HSE12s gives Ti2Cr2C3 (C2/m) a theoretical band gap of 0.00 eV.
HSE06 predicts that K5SrNa2Ag4As4 (P1) (far pair) (remark: doubtful: it includes the strain energy of another functional's geometry) has an interaction energy of the pair (negative for attraction) of 0.068 eV.
rVV10 predicts that copper at the gold position (CuAu) in AuF2 (Cmce) (1 in 8) has a substitution energy of -2.00 eV.
HSE12s predicts that Ta5Ru6Pt (Immm) has a density of states within about 0.4 eV of the Fermi level of 0.371 states/eV per atom.
r2SCAN predicts that Na2CuF4 (P2_1/c) has a theoretical band gap of 1.59 eV.
PBEsol predicts that Sn substituting for Sb (next to 6 Zr) in HfZrBiSb (P-3m1) (1 in 8) has a density of states within about 0.4 eV of the Fermi level of 0.402 states/eV per atom.
r2SCAN gives Ca2BiSbO7 (Imma) a volume of 13.5 Å³/atom.
HSE06 gives Ti5CrRh4 (P4/mmm) a density of states within about 0.2 eV of the Fermi level of 0.410 states/eV per atom.
r2SCAN predicts that the neutral rhodium self-interstitial (Rh_i) in Rh2AgSe4 (I4_1/amd) (28-atom cell) has a density of states within about 0.4 eV of the Fermi level of 0.370 states/eV per atom.
WC predicts that the (11-20) surface of La3P2S (P-3m1) (4.2 Å film) has a density of states within about 0.2 eV of the Fermi level of 0.369 states/eV per atom.
SOGGA gives tellurium at the titanium position (TeTi) in tetragonal Mg2TiO4 (1 in 4) a theoretical widest gap near the Fermi level of 1.627 eV and a theoretical gap between filled and empty levels of 1.627 eV.
rMS-RPBEl gives IrAl3 (P6_3/mmc) a formation energy of -0.67 eV/atom.
HSE06 gives tantalum at the tungsten position (TaW) (site 1 of 2) in ordered W0.8Mo0.2C (P-6m2) (1 in 16) a density of states within about 0.4 eV of the Fermi level of 0.143 states/eV per atom.
r2SCAN+SOC gives a (100)-oriented surface of Zr2AlSi2 (Immm) (5.8 Å film) a work function of 4.25 eV.
r2SCAN gives a neutral vacant zinc site (VZn) (next to 3 Se and 1 Te) in ordered ZnSe0.75Te0.25 (Amm2) (32-atom cell) (remark: doubtful: the moment doesn't fit the electron count, so bands are partly filled on this k-mesh) a theoretical widest gap near the Fermi level of 1.405 eV and a theoretical gap between filled and empty levels of 0.000 eV.
r2SCAN predicts that a (100)-oriented surface of Fe2B (I4/mcm) (7.5 Å film) (remark: doubtful) has a work function of 3.33 eV. In the lab, Fe2B (I4/mcm) shows a work function of 3.3 eV.